We ran HSE06 on r2SCAN+rVV10 geometries on wurtzite GaN with 8.33% Ca and 8.33% Sn on the cation sublattice (stress-free, one quasi-random Ga40Ca4Sn4N48 cell, uniform polarization reversal through the layered hexagonal structure) and found that its calculated bandgap (at the transition state) is 2.1 eV.
We ran transition-state theory on rev-vdW-DF2//r2SCAN+rVV10 on the reaction O-H* + O-Al(OH)2* → (O)2Al(OH)* + H2O (condensation; following O-H* + AlMe3 → O-AlMe2* + CH4 and then O-AlMe2* + H2O → O-AlMe(OH)* + CH4 and then O-AlMe(OH)* + H2O → O-Al(OH)2* + CH4; the grafted Al is bonded to one O and one OH of the surface) on a-SiO₂ slab with a surface OH concentration of 4.1 per nm² (1.45 nm² cell) (remark: not checked against measurements; one patch of a glass that a learned potential made; the products lie above the transition state) and found that its log₁₀[k(100 °C)/s⁻¹] for the barrier-crossing step is 5.7, its log₁₀[k(200 °C)/s⁻¹] for the barrier-crossing step is 7.1, its log₁₀[k(300 °C)/s⁻¹] for the barrier-crossing step is 8.0 and its log₁₀[k(400 °C)/s⁻¹] for the barrier-crossing step is 8.7.
When the etch step *RuBr + *Br → RuBr2(g) (the Ru is an adatom, and takes Br from the terrace) on Ru(10-10) whose terrace holds 1.1 Br atoms per nm² (0.92 nm² cell) is calculated with r2SCAN+rVV10 (remark: not checked against measurements; its electronic state is in doubt; r2SCAN+rVV10's magnetism here may be an artefact; the open-shell product is less sure), the overall reaction energy to the desorbed products is 6.39 eV.
When the reaction Ni(iPr-amd)2* → Ni(iPr-amd)* + iPr-amd* on Al/Ni-terminated NiAl(110) precovered with 1.8 CH3CH(CH2)CH3 per nm² (1.64 nm² cell, iPr-amd: N,N'-diisopropylacetamidinate) is calculated with rev-vdW-DF2 (remark: this method missed its lab check on clean surfaces' barriers; the barrier may be far too high, as the path may not begin at the reactant's lowest pose; the surface itself rearranges; the layer rearranges into a higher form than its reference, and a lower one may exist; any barrier to entering the layer is left out), the apparent activation energy relative to the gas-phase reactant is -0.17 eV.
When the reaction Si-H + H2 → Si-H + H2 of one molecule with one Si-H bond in hydrogenated amorphous silicon carbon nitride (SiCN:H) with 21 at.% H (model composition Si₄₆N₃₂C₂₆H₂₈) (at one 1.49 Å bond picked for a low transition state, with the attacked Si bonded to 1 H, 1 N and 2 C, and the leaving H to 1 Si) is calculated with PBE0-D3(BJ) on r2SCAN+rVV10 geometries (remark: not checked against measurements; the glass is a bond-switching model; this glass's gap and easiest reactions may be those of defects), the energy of the pre-reaction complex relative to the gas-phase molecule and the bare glass is -0.18 eV.
When SiHI₂ on Si-terminated Mo₃Si(110) with 3.7 preadsorbed N(CH₃)₂ per nm² (1.35 nm² cell) is calculated with rev-vdW-DF2 (remark: this method missed its lab check on clean surfaces; the layer rearranges into a higher form than its reference, and a lower one may exist; an adsorbed state may be short-lived; the search may have missed a lower arrangement of the layer), the change in E_ads with respect to the pristine surface (positive = less strongly bound) is 0.76 eV.
When a rhodium dopant on a titanium site in tetragonal SrTiO₃ (I4/mcm) (net spin 1 μB at charge 0 and 0 μB at charge -1) is calculated with HISS + one-dimensional multiphonon theory with HSE06 coupling (remark: depends on the cell's size; may include a distortion of the host itself; such values missed their lab check badly, and real capture can be far faster), the electron capture cross section by direct multiphonon emission at 300 K for the defect in charge state 0 is 6.5e-21 cm².
We ran G0W0@ωB97X-D3(BJ)//ωB97X-D3(BJ) on gaseous SiMe3(OEt) (name: ethoxytrimethylsilane) and found that its ionization energy of occupied level 13, counted from the highest, degenerate levels grouped is 17.2 eV.
When an O atom (bonded to 1 In and 2 Ga; 2.79 Å from the defect) at an O vacancy with one H 2.7 Å away (charge -1; as H on metal; the missing O was bonded to 1 In, 1 Ga and 1 Zn; the metals nearest to the vacant site are In at 1.3 Å, Ga at 1.6 Å, Zn at 2.7 Å, In at 3.1 Å and Ga at 3.4 Å) in a-InGaZnO₄ (cooling rate 270 K/ps) is calculated with DFT-r2SCAN (remark: not checked against measurements; a learned potential made the glass; metals trap two of the electrons, and in HSE06 such forms are almost never as stable as charge +1; without the cell's charged background, about 0.2 eV higher per unit of positive charge; with the core hole its sign may differ), the initial-state O 1s binding energy relative to the average for oxygen in the defect-free film is 0.06 eV and the change in the atom's initial-state O 1s binding energy on introducing the defect is 0.14 eV.
We ran PBEsol on r2SCAN geometries on the recoil ejection of O from the surface of fluorinated α-Al2O3(1-102), with 8.2 terminal F and 8.2 bridging F per nm² (kick along the outward normal to the O atom, which has 4 O-Al bonds to the surface and lies 2.41 Å below the highest atom, 1.22 nm² cell at 0 K) (remark: not checked against measurements) and found that its energy to remove a neutral O atom to infinity without relaxation is 10.47 eV.
When the aqueous cleavage of the Si-Si bond of SiH(OSiH3)(SiH3)-SiH3 (a cluster model of silicon's native oxide) by water (helped by H3PO4) (3 further explicit waters, etchant at 1 mol/L, an alternative to the lowest path found, associative path) is calculated with PBE0-D3(BJ)/SMD//B3LYP-D4 (remark: this method missed its lab check), the Gibbs free energy barrier at 25 °C (largest rise from the reactants or any preceding minimum) is 125.1 kJ mol⁻¹.
When SiF₄ adsorbate on a hydroxylated In₂O₃(111) surface (bixbyite structure) with a bridging OH coverage of 3.4 per nm² (coverage 0.56 per nm², intact) is calculated with HSE06-D3//r2SCAN+rVV10 (remark: not checked against measurements), the adsorption energy, negative when adsorption is favourable is -1.65 eV.
When a C atom (bonded to 3 H and N) of intact adsorbed MeNH2 on bare Ir(111) (coverage 0.98 per nm²) is calculated with RPBE ΔSCF on r2SCAN+rVV10 geometries (remark: its lab check passed, but had no case like this), the C 1s BE (vs. EF, one-point calibration to experiment) is 285.59 eV.
We ran rev-vdW-DF2 on the reaction Ti(CH3)2Cp2(g) + SiH3CH3(g) → TiSi(s) + 16/7 CpH(g) + H2(g) + 11/7 CH4(g) (remark: this method missed its lab check, putting depositions too far uphill) and found that its electronic energy change of the reaction, ΔE is 0.26 eV, its ΔrG at 200 °C, pi = 1 bar for every gas is -1.57 eV, its ΔrG at 300 °C, pi = 1 bar for every gas is -1.94 eV and its ΔrG at 400 °C, pi = 1 bar for every gas is -2.29 eV.
When the reaction AlH(CH3)2* → AlH(CH3)* + CH3* on Al-terminated Al3Ti(110) precovered with 8.6 Br per nm² (1.4 nm² cell) is calculated with rev-vdW-DF2 (remark: this method missed its lab check on clean surfaces' barriers; the layer has a lower arrangement that the search missed; the barrier may be far too high, as the path may not begin at the reactant's lowest pose; the surface itself rearranges; counts from the reactant's rearranged layer; may include a further rebuilding of the surface; only an estimate, as no saddle converged; it binds differently on the clean surface; the clean surface's value is doubtful), the ΔΔE_TS (covered − clean, each vs. gas phase) is 1.99 eV.
We ran DFT-PBEsol on a (111)-oriented SrZrO₃/BaZrO₃ perovskite superlattice (3 and 1 cation planes in turn, stress-free, space group P21, pseudocubic axes a ≤ b ≤ c) (remark: not checked against measurements) and found that its length of lattice vector a is 4.104 Å, its lattice constant b is 4.118 Å, its c lattice parameter is 4.118 Å, its volume per formula unit is 69.57 Å³, its avg. ∠M–X–M (X = anion linking MX₆ octahedra) is 158.4 ° and its maximum deviation of the cell angles from 90° is 0.2 °.
When gaseous SnMe3Et (name: ethyltrimethyltin) is calculated with CCSD(T)//ωB97X-D3(BJ) (remark: not checked against measurements), the IE_v is 9.24 eV and the adiabatic ionization potential is 8.24 eV.
We ran B3LYP-D4/C-PCM on the intermediate in the aqueous cleavage of the Ge-O bond of Ge(OH)3-OSiH3 (a cluster model of SiGe's oxide) by water (1 further explicit water, in pure water, associative path; at this point: adduct) and found that its Ge–O_LG distance (LG: leaving group) is 1.823 Å.
When a Ga atom (bonded to 5 O; to 4 O without the defect; 3.93 Å from the defect) at an O vacancy holding two H (charge 0; as two H on metals; the missing O was bonded to 3 In and 1 Ga; nearest metals In at 2.1 Å, Ga at 2.2 Å, In at 2.4 Å, In at 2.4 Å and Ga at 3.7 Å) in amorphous In-Ga-Zn oxide (In:Ga:Zn = 3:2:1) is calculated with LAK on r2SCAN geometries (remark: such values missed their lab check; a learned potential made the glass), the nuclear quadrupole coupling constant C_Q of ⁷¹Ga is -8.0 MHz.
When a S adatom on W(110) is calculated with RPBE (remark: not checked against measurements), the ΔE_ads from the free atom (negative = exothermic) is -5.829 eV.
When the reaction F* + H* → HF(g) (recombinative desorption) at an adatom and the nearest rest atom (Ge-F and Ge-H) on Si(111)-2×2 adatom surface, otherwise clean (1.54 nm² cell) is calculated with HSE06-D3(BJ)//r2SCAN+rVV10 (remark: r2SCAN+rVV10 missed its lab check on barriers), the activation energy is 1.83 eV and the reverse barrier from the adsorbed products is 0.56 eV.
When the transition state of the gas-phase protolysis Ta(CH3)3Cl2 + HBr → Ta(CH3)2BrCl2 + CH4 (singlet path) is calculated with ωB97X-D3(BJ), the imaginary frequency magnitude is 326 cm^-1 and the sum of Hirshfeld charges on the atoms of the first reactant is 0.02 e.
We ran r2SCAN+rVV10 on initially bare 4H-SiC(11-20), after adsorbing 22.4 H per nm² (1.07 nm² cell) (remark: a rebuilt layer, which a real surface needn't reach; from a provisional projection) and found that its pre-modification ⟨ICOHP(Si–C)⟩ over unbroken backbonds of outward-displaced surface Si coordinated by 3 added H is -8.99 eV and its ⟨ICOHP⟩ of intact Si–C back bonds after modification (lifted surface Si carrying 3 added H) is -6.48 eV.
When CCHCO* → CHC* + CO* on Pt(111) is calculated with harmonic transition-state theory on RPBE//rev-vdW-DF2, the log10 of the forward rate constant in s⁻¹ at 200 °C is 5.0, the log10 of the forward rate constant in s⁻¹ at 300 °C is 6.6, the log10 of the forward rate constant in s⁻¹ at 400 °C is 7.7 and the log10 of the reverse rate constant in s⁻¹ at 300 °C, per site at unit coverages is 6.0.